Simulation summary

Compound	Space group	Functional	Remark	Result
barium gadolinium oxide (Ba<sub>3</sub>Gd<sub>2</sub>O<sub>7</sub>)	#139	DFT (r2SCAN)	has imaginary modes	most imaginary phonon frequency -106 cm-1
CoN2Se2	C2/m	r2SCAN+rVV10	has imaginary modes	most imaginary phonon frequency -101 cm-1; highest phonon frequency 2398 cm-1
lanthanum chromium nitride (La<sub>3</sub>CrN<sub>5</sub>)	#140	DFT (r2SCAN)	has imaginary modes	most imaginary phonon frequency -108 cm-1; highest phonon frequency 898 cm-1
W<sub>3</sub>Se<sub>2</sub>S<sub>4</sub>	#187	r2SCAN+rVV10	has imaginary modes	most imaginary phonon frequency -9 cm-1; highest phonon frequency 434 cm-1
Rb<sub>2</sub>NbO<sub>3</sub>F	#107	DFT (r2SCAN)	has imaginary modes	most imaginary phonon frequency -92 cm-1; highest phonon frequency 854 cm-1; highest longitudinal phonon frequency at gamma 844 cm-1
SnCN<sub>2</sub>	#194	DFT (r2SCAN)	has imaginary modes	most imaginary phonon frequency -284 cm-1
bismuth zinc fluoride (Bi<sub>2</sub>ZnF<sub>8</sub>)	#12	DFT (r2SCAN)	has imaginary modes	most imaginary phonon frequency -47 cm-1; highest phonon frequency 576 cm-1; highest longitudinal phonon frequency at gamma 576 cm-1
potassium hexachlorotungstate(IV)	#12	r2SCAN+U+rVV10	has imaginary modes	most imaginary phonon frequency -33 cm-1; highest phonon frequency 349 cm-1
C<sub>16</sub>H<sub>8</sub>O<sub>10</sub>Sc<sub>2</sub>	#98	r2SCAN+rVV10	has imaginary modes	most imaginary phonon frequency -69 cm-1; highest phonon frequency 3850 cm-1
strontium gadolinium fluoride (SrGdF<sub>5</sub>)	#15	DFT (r2SCAN)	has imaginary modes	most imaginary phonon frequency -29 cm-1; highest phonon frequency 482 cm-1; highest longitudinal phonon frequency at gamma 479 cm-1
manganese tin vanadium fluoride (MnSnVF<sub>6</sub>)	#163	r2SCAN+U	has imaginary modes	most imaginary phonon frequency -40 cm-1; highest phonon frequency 469 cm-1
calcium copper fluoride (Ca<sub>2</sub>CuF<sub>8</sub>)	#12	DFT (r2SCAN)	has imaginary modes	most imaginary phonon frequency -49 cm-1
lanthanum zinc phosphide (LaZn<sub>3</sub>P<sub>3</sub>)	#194	DFT (r2SCAN)	has imaginary modes	most imaginary phonon frequency -23 cm-1; highest phonon frequency 354 cm-1
barium tantalum sulfide (BaTa<sub>2</sub>S<sub>6</sub>)	#12	r2SCAN+rVV10	has imaginary modes	most imaginary phonon frequency -45 cm-1; highest phonon frequency 453 cm-1; highest longitudinal phonon frequency at gamma 453 cm-1
arsenic trisulfide	#62	r2SCAN+rVV10	has imaginary modes	most imaginary phonon frequency -63 cm-1; highest phonon frequency 402 cm-1; highest longitudinal phonon frequency at gamma 402 cm-1
LTA-type zeolite silica	-	DFT (r2SCAN)	has imaginary modes	most imaginary phonon frequency -35 cm-1; highest phonon frequency 1260 cm-1
copper nickel chromium oxide (CuNiCr<sub>2</sub>O<sub>8</sub>)	#12	r2SCAN+U	has imaginary modes	most imaginary phonon frequency -116 cm-1; highest phonon frequency 1014 cm-1; highest longitudinal phonon frequency at gamma 1014 cm-1
strontium calcium germanide (Sr<sub>3</sub>CaGe<sub>2</sub>)	#72	DFT (r2SCAN)	has imaginary modes	most imaginary phonon frequency -24 cm-1; highest phonon frequency 234 cm-1
potassium iron fluoride (K<sub>4</sub>Fe<sub>3</sub>F<sub>12</sub>)	#12	r2SCAN+U	has imaginary modes	most imaginary phonon frequency -201 cm-1; highest phonon frequency 585 cm-1; highest longitudinal phonon frequency at gamma 585 cm-1
Na4SrSi3O9	R32	DFT (r2SCAN)	has imaginary modes	most imaginary phonon frequency -87 cm-1; highest phonon frequency 1137 cm-1; highest longitudinal phonon frequency at gamma 1137 cm-1
La<sub>5</sub>O<sub>4</sub>F<sub>7</sub>	#5	DFT (r2SCAN)	has imaginary modes	most imaginary phonon frequency -42 cm-1; highest phonon frequency 532 cm-1; highest longitudinal phonon frequency at gamma 532 cm-1
Sc5Rh4Si10	P4/mbm	DFT (r2SCAN)	has imaginary modes	most imaginary phonon frequency -59 cm-1; highest phonon frequency 491 cm-1
rubidium thallium fluoride (Rb<sub>3</sub>TlF<sub>6</sub>)	#139	DFT (r2SCAN)	has imaginary modes	most imaginary phonon frequency -118 cm-1; highest phonon frequency 493 cm-1
Ba2TeSe2	I4/mmm	r2SCAN+rVV10	has imaginary modes	most imaginary phonon frequency -8 cm-1; highest phonon frequency 190 cm-1; highest longitudinal phonon frequency at gamma 190 cm-1
calcium bismuth oxide (CaBi<sub>2</sub>O<sub>4</sub>)	#43	DFT (r2SCAN)	has imaginary modes	most imaginary phonon frequency -116 cm-1; highest phonon frequency 581 cm-1; highest longitudinal phonon frequency at gamma 580 cm-1
bromine	#64	r2SCAN+rVV10	has imaginary modes	most imaginary phonon frequency -27 cm-1; highest phonon frequency 266 cm-1
BaPdO3	P63/mmc	DFT (r2SCAN)	has imaginary modes	most imaginary phonon frequency -55 cm-1; highest phonon frequency 613 cm-1; highest longitudinal phonon frequency at gamma 609 cm-1
β-K2SO4-type rubidium tetrabromozincate	-	r2SCAN+rVV10	has imaginary modes	most imaginary phonon frequency -11 cm-1; highest phonon frequency 244 cm-1; highest longitudinal phonon frequency at gamma 244 cm-1
KHgF3	Pm-3m	DFT (r2SCAN)	has imaginary modes	most imaginary phonon frequency -107 cm-1; highest phonon frequency 484 cm-1; highest longitudinal phonon frequency at gamma 464 cm-1
bismuth tungstate	#36	DFT (r2SCAN)	has imaginary modes	most imaginary phonon frequency -67 cm-1; highest phonon frequency 994 cm-1
Ba<sub>5</sub>Y<sub>2</sub>Al<sub>2</sub>ZrO<sub>13</sub>	#194	DFT (r2SCAN)	has imaginary modes	most imaginary phonon frequency -117 cm-1; highest phonon frequency 1019 cm-1
silicon monotelluride	#5	r2SCAN+rVV10	has imaginary modes	most imaginary phonon frequency -45 cm-1; highest phonon frequency 501 cm-1; highest longitudinal phonon frequency at gamma 491 cm-1